First-principles data

At the PBEsol level, Ce-doped antipolar orthorhombic Pbca HfO2 with 12.5% of the cation sites occupied by Ce (Hf28Ce4O64 SQS supercell, one configuration, matched to the polar phase's (111) plane at 0% biaxial strain, own lowest-energy orientation) (remark: not checked against measurements) shows a calculated band gap (counting any defect levels) of 2.10 eV.

At the HSE06 level, the O_P–Te_P complex in GaP (charge +1, spin 1/2, about C1 symmetry, nucleus: O with 3 Ga at 1.95 to 2.02 Å, part of the defect, 2.93 Å from the atom with the most spin) (remark: this charge is never the stable one) shows an isotropic ¹⁷O hyperfine coupling a of -181 MHz, an axial ¹⁷O hyperfine coupling b (A∥ = a + 2b) of -6.55 MHz, a quadrupole coupling eQVzz/h of ¹⁷O of 6.75 MHz, a field-gradient asymmetry η of 0.12, a net spin on the atom (in its Voronoi cell) of 0.097 electrons and a net s spin on the atom (in its PAW sphere) of 0.019 electrons.

According to HSE06 ΔSCF on r2SCAN+rVV10 geometries, an F atom (bonded to Si of the surface; F-surface Si 1.58 Å) of reacted SF6 (split into F2S (on N) and 4 × F (on Si)) on bare (0001) face of beta-Si3N4 (at a coverage of 0.67/nm²) (remark: not checked against measurements; the surface is metastable, as it has a lower form; other products may be lower) has a core-level F 1s binding-energy shift (relative to F bonded to S in gaseous SF6) of -3.75 eV.

At the DD-PBE0 on r2SCAN geometries level, an extra Ni atom in amorphous SnO2 (charge +3, mean over cells) (remark: not checked against measurements; a learned potential made the glass; a saddle is unconfirmed; a lower path may be missing) shows a barrier to migrate 10 Å from its lowest site of 3.11 eV.

At the LAK on r2SCAN geometries level, an O atom (bonded to 3 Ga; to 3 Ga and 1 Zn without the defect; 2.61 Å from the defect) at an O vacancy holding two H (charge +2; as one H on metal and a hydroxyl; the missing O was bonded to 3 Ga; nearest metals Ga at 1.6 Å, Ga at 2.6 Å, Ga at 3.0 Å, Ga at 3.3 Å and Ga at 3.3 Å) in a-Ga-Zn-O (cation ratio Ga:Zn = 5:1) (remark: such values missed their lab check; a learned potential made the glass) shows a quadrupole coupling C_Q of ¹⁷O of 5.52 MHz.

At the rev-vdW-DF2 level, solid Rh2(C11H19N2)4 (C11H19N2 has SMILES CC(C)(C)c1cc(C(C)(C)C)[n-]n1) (molecular solid crystallizing in C2/c, primitive cell containing 2 formula units) (remark: this method missed its lab check on differences between like compounds; melting and decomposition are ignored; this method overstates metal-organics' vapor pressures, on average over tenfold; this functional's sublimation energies depend on the pseudopotentials) shows a log10 of the vapor pressure in Pa (25 °C) of -13.5, a log10 of the vapor pressure in Pa (275 °C) of 0.8, a log10 of the vapor pressure in Pa (325 °C) of 2.2, a log10 of the vapor pressure in Pa (375 °C) of 3.4 and a sublimation temperature at a vapor pressure of 1 Torr of 595 K.

At the rev-vdW-DF2 level, Sn in place of one Ti atom 0.6 Å below the Si/Ti-terminated C54-TiSi2(131) surface (axes a < b < c, Sn relaxes off the site) shows a height of Sn above the clean surface's top atoms of 1.45 Å, a displacement of Sn from the lattice site of 2.10 Å, a distance from Sn to the nearest Si of 2.82 Å, a distance from Sn to the nearest Ti of 3.16 Å, a Bader charge of Sn of 0.15 e and a largest displacement of a host atom of 0.29 Å.

At the HSE06 at r2SCAN's lattice level, the Si_In–O_i complex in c-In2O3 (charge -1, C1 symmetry, local vibrational mode: the 2nd highest of 6 found about its light atoms, mainly a stretch of O-Si) (remark: its lab check passed, but had no case like this; further local modes may be missing) shows a harmonic wavenumber of 919 cm-1.

According to r2SCAN-D4/SMD//B3LYP-D4, H3PO4-assisted hydrolysis of the Si–O bond in Si(OH)3-OGa(OH)2(H2O) (gallium silicate cluster model) in aqueous solution (associative attack at 1 molar etchant, with 3 more water molecules included explicitly) (remark: this method missed its lab check; the change with temperature is unreliable; B3LYP-D4 and ωB97M-V disagree, so the saddle may be misplaced; the metal has fewer neighbors than in many solids, so may react far more easily than its film; the metal may hold too few waters; forms with a further bridge, which can be much lower, were left out) has a log10 of the Eyring rate per bond in s⁻¹ (80 °C, 1 mol/L of etchant) of 3.4 and a log10 of the Eyring rate per bond in s⁻¹ (160 °C, 1 mol/L of etchant) of 5.0.

According to r2SCAN+rVV10, the reaction NH3(g) → N(surface) + 3/2 H2(g) on Rh(111) surface carrying 8.0 adsorbed nitrogen atoms per nm², with no termination before adsorption (surface area of 0.75 nm² per cell) (remark: this method missed its lab check; r2SCAN+rVV10's magnetism here may be an artefact) has a mean reaction energy (from zero up to this coverage) of 0.90 eV.

At the ωB97M-V/C-PCM//B3LYP-D4 level, Sc-O bond breaking by H2O2(aq), without O-O scission, in Sc2O3 modeled as a ScF2(H2O)-OSc(OH)2(H2O) cluster (alternative path (not the lowest found) with the incoming ligand adding to the metal first, 3 extra explicit waters, 1 M etchant) (remark: this method missed its lab check; the metal has fewer neighbors than in many solids, so may react far more easily than its film; the metal may hold too few waters; ωB97M-V's barriers on metals are below measured ones; forms with a further bridge, which can be much lower, were left out) shows a Gibbs energy barrier at 25 °C (largest rise from the reactants or any minimum reached first) of 50.9 kJ/mol.

At the HSE06 (partly with r2SCAN force constants) + T-matrix and Boltzmann transport level, W_C in cubic diamond (C) (q = -1, S = 1/2, no scattering by free electrons or holes) (remark: the same calculation in r2SCAN missed its lab check on dopants that give free carriers; leaves out scattering by the defect's spin or reorientation; rough, as its electronic state depends on the k-points; the force constants are rough) shows a lattice thermal conductivity at 300 K (1e17 defects/cm³) of 2580 W/(m K), a lattice thermal conductivity at 300 K (1e18 defects/cm³) of 2340 W/(m K), a lattice thermal conductivity at 300 K (1e19 defects/cm³) of 1430 W/(m K) and a lattice thermal conductivity at 300 K (1e20 defects/cm³) of 405 W/(m K).